Computed values

LDA run on In4P3Sb in P-43m, No. 215, lattice fixed to that of In4SbAs3 finished: calculated E_gap = 0.0 eV
GFN1-xTB (tight binding) run on Mo4SSe7 in P3m1, No. 156 (remark: doubtful: it relaxed to a cell whose proportions differ from the given one's by over 8%) finished: calculated E_gap = 0.6 eV
AM05 run on CCaO3 in Pnma, No. 62, under biaxial strain of +1.6% in the (001) plane, other dimensions fixed finished: calculated E_gap = 4.8 eV
GFN1-xTB (tight binding) run on SnSi11 in Cm, -2.25% uniaxial strain along [001], other dimensions held finished: calculated E_gap = 0.4 eV
HSE run on wurtzite AlAs, +0.75% uniaxial strain parallel to [1-100] finished: calculated E_gap = 2.3 eV; vs measured: unstrained AlAs (F-43m): band gap = 2.16 eV (298 K)
PBE+D3(BJ) run on Mo2ReS8W in P-6m2, No. 187, biaxially strained by +1.2% in the (0001) plane finished: calculated E_gap = 0.0 eV
GGA-PBEsol run on CdS3SeZn3 in R3m, No. 160, biaxially strained by +2% in the (0001) plane finished: calculated E_gap = 1.2 eV
PBE0@PBE run on CdO8W2Zn in P2, No. 3 finished: calculated E_gap = 5.4 eV